Simulation summary

Task: estimate the r²SCAN with HSE06 band edges result for Vac_O in zircon-type YVO4 (in the growth limit that most favours this defect) (remark: further charges may be stable).
Answer: defect formation energy E^f for a mid-gap Fermi level 0.43 eV

Q: What does r²SCAN with HSE06 band edges give for Dy_Li in Li3DySb2 in No. 164 (Wyckoff position 1a at (0, 0, 0), chemical potentials most favourable to the defect) (remark: further charges may be stable)?
A: The defect formation energy E^f for a mid-gap Fermi level is 0.62 eV.

Task: estimate the r²SCAN+rVV10 with HSE06 band edges result for S_Se in GeAsSe in No. 52 (in the growth limit that most favours this defect) (remark: further charges may be stable).
Answer: defect formation energy E^f for a mid-gap Fermi level 0.00 eV

Task: estimate the r²SCAN+rVV10 with HSE06 band edges result for Mg_Al in AlPS4 in No. 112 (in the growth limit that most favours this defect).
Answer: defect formation energy E^f for a mid-gap Fermi level 0.76 eV

Task: estimate the r²SCAN with HSE06 band edges result for Cr_Zn in Cu2ZnIn2S5 in No. 8 (in the growth limit that most favours this defect).
Answer: defect formation energy E^f for a mid-gap Fermi level 1.03 eV

Task: estimate the r²SCAN with HSE06 band edges result for Tb_Ba in Ba3Te2O9 in No. 194 (Wyckoff position 2c at (1/3, 2/3, 0.25), chemical potential limit giving the lowest defect formation energy).
Answer: defect formation energy E^f for a mid-gap Fermi level 1.59 eV

Q: What does r²SCAN with HSE06 band edges give for N_Se in Cu2SiSeS2 in No. 44 (in the growth limit that most favours this defect)?
A: The defect formation energy E^f for a mid-gap Fermi level is 2.11 eV.

Q: What does r²SCAN+rVV10 with HSE06 band edges give for V_Sb in GeSb2Se4 in No. 166 (in the growth limit that most favours this defect) (remark: Its formation energy is below zero at every Fermi level, so either the crystal takes up this defect in bulk, or a competing phase that would limit it isn't listed)?
A: The defect formation energy E^f for a mid-gap Fermi level is -0.92 eV.

Q: What does r²SCAN with HSE06 band edges give for Br vacancy in Cu3P4S3Br3 in Pnma (site 8d at 0.2 0.05 0.84, in equilibrium with the phases into which the crystal would decompose)?
A: The defect formation energy E^f for a mid-gap Fermi level is 1.99 eV.

Task: estimate the r²SCAN with HSE06 band edges result for C_S in Al4C2SeS in No. 82 (in the growth limit that most favours this defect).
Answer: defect formation energy E^f for a mid-gap Fermi level 3.38 eV

Task: estimate the r²SCAN with HSE06 band edges result for V_O in MgSn2O3 in No. 62 (Wyckoff position 4c at (0.09, 0.25, 0.05), growth conditions giving the defect its lowest formation energy) (remark: further charges may be stable).
Answer: defect formation energy E^f for a mid-gap Fermi level 1.74 eV

Q: What does r²SCAN with HSE06 band edges give for interstitial Ag in K2Ag4S3 in C2/m (in the growth that favours it most)?
A: The defect formation energy E^f for a mid-gap Fermi level is 0.76 eV.

Task: estimate the r²SCAN with HSE06 band edges result for Ga_i in GaNbO4 in No. 12 (in the growth limit that most favours this defect) (remark: further charges may be stable).
Answer: defect formation energy E^f for a mid-gap Fermi level 0.01 eV

Q: What does r²SCAN with HSE06 band edges give for Si vacancy in AgCuCdSiSe4 in I-4 (in the growth that favours it most) (remark: further charges may be stable)?
A: The defect formation energy E^f for a mid-gap Fermi level is 2.97 eV.

Task: estimate the r²SCAN+rVV10 with HSE06 band edges result for V_Se in Cd4Te3Se in No. 215 (in the growth limit that most favours this defect) (remark: further charges may be stable).
Answer: defect formation energy E^f for a mid-gap Fermi level 1.35 eV

Task: estimate the r²SCAN with HSE06 band edges result for Mg_Cu in stannite Cu2ZnGeS4 (in the growth limit that most favours this defect) (remark: further charges may be stable).
Answer: defect formation energy E^f for a mid-gap Fermi level 0.88 eV

Q: What does r²SCAN with HSE06 band edges give for Ni_Cu in BaCuSeF in No. 129 (in the growth limit that most favours this defect)?
A: The defect formation energy E^f for a mid-gap Fermi level is 0.63 eV.

Task: estimate the r²SCAN with HSE06 band edges result for S_N in Sr2TaN3 in No. 36 (Wyckoff site 8b, x = 0.14, y = 0.2, z = 0.53, growth conditions minimizing the defect formation energy) (remark: further charges may be stable).
Answer: defect formation energy E^f for a mid-gap Fermi level 1.49 eV

Q: What does r²SCAN with HSE06 band edges give for V_S in AgGaSeS in No. 24 (in the growth limit that most favours this defect)?
A: The defect formation energy E^f for a mid-gap Fermi level is 1.63 eV.

Q: What does r²SCAN with HSE06 band edges give for Sn_In in Ag2InAlO4 in No. 164 (Δμ from equilibrium with the host's decomposition products)?
A: The defect formation energy E^f for a mid-gap Fermi level is -0.03 eV.

Q: What does r²SCAN with HSE06 band edges give for Li_Sr in brownmillerite Sr2In2O5 (in the growth limit that most favours this defect) (remark: further charges may be stable)?
A: The defect formation energy E^f for a mid-gap Fermi level is 1.13 eV.

Q: What does r²SCAN+rVV10 with HSE06 band edges give for Sb_Te in LaSb3Te6 in No. 11 (site 2e, (x, y, z) = (0.13, 0.25, 0.48), μ limit with the lowest defect E_form)?
A: The defect formation energy E^f for a mid-gap Fermi level is 0.24 eV.

Q: What does r²SCAN+rVV10 with HSE06 band edges give for N on S's site in Cd4SeS3 in Pmn21 (site 2a at 0 0.83 0.11, in the growth that favours it most)?
A: The defect formation energy E^f for a mid-gap Fermi level is 2.96 eV.

Task: estimate the r²SCAN+rVV10 with HSE06 band edges result for F_S in Sb2S3 in No. 12 (4i, frac. coords. 0.43 0 0.15, growth conditions minimizing the defect's E_form) (remark: further charges may be stable).
Answer: defect formation energy E^f for a mid-gap Fermi level 0.39 eV

Q: What does r²SCAN+rVV10 with HSE06 band edges give for Li_Mg in MgCd7Te8 in No. 216 (in the growth limit that most favours this defect)?
A: The defect formation energy E^f for a mid-gap Fermi level is 0.20 eV.

Q: What does r²SCAN with HSE06 band edges give for P_Si in CaGeSiO5 in No. 15 (in the growth limit that most favours this defect) (remark: further charges may be stable)?
A: The defect formation energy E^f for a mid-gap Fermi level is 0.14 eV.

Task: estimate the r²SCAN with HSE06 band edges result for S_O in quartz-type GaPO4 (Wyckoff position 6c at (0.13, 0.73, 0.8), growth conditions giving the defect its lowest formation energy).
Answer: defect formation energy E^f for a mid-gap Fermi level 0.87 eV

Q: What does r²SCAN with HSE06 band edges give for V_P in SrGe2P2 in No. 105 (in the growth limit that most favours this defect)?
A: The defect formation energy E^f for a mid-gap Fermi level is 1.55 eV.

Task: estimate the r²SCAN with HSE06 band edges result for Li on Be's site in Be2Ge2AsP3 in C2 (in the growth that favours it most).
Answer: defect formation energy E^f for a mid-gap Fermi level 1.06 eV

Q: What does r²SCAN+rVV10 with HSE06 band edges give for Se_Mo in WMoSe4 in No. 187 (in the growth limit that most favours this defect) (remark: further charges may be stable)?
A: The defect formation energy E^f for a mid-gap Fermi level is 2.97 eV.

Task: estimate the r²SCAN+rVV10 with HSE06 band edges result for F on Se's site in SbSe2 in C2/m (site 4i at 0.35 0 0.4, in the growth that favours it most).
Answer: defect formation energy E^f for a mid-gap Fermi level 0.67 eV

Q: What does r²SCAN with HSE06 band edges give for V_B in RbBS3 in No. 14 (in the growth limit that most favours this defect) (remark: further charges may be stable)?
A: The defect formation energy E^f for a mid-gap Fermi level is 0.91 eV.